Calculated properties

At the RPBE//rev-vdW-DF2 level, the reaction SiH3CH3* → CH3* + SiH3* on Si-terminated NbSi2(10-12) precovered with 7.8 CH3 per nm² (1.53 nm² cell) (remark: not checked against measurements; the surface itself rearranges; the layer rearranges into a higher form than its reference, and a lower one may exist; may include a further rebuilding of the surface) shows a reaction energy (each species adsorbed separately) of 1.20 eV. According to RPBE//rev-vdW-DF2, the bond-breaking step N2O* → NO* + nitrogen adatom on ruthenium (0001) with a preadsorbed PF3 density of 2.9 nm⁻² (1.02 nm² cell) (remark: not checked against measurements) has a reaction energy (each species adsorbed separately) of -2.27 eV.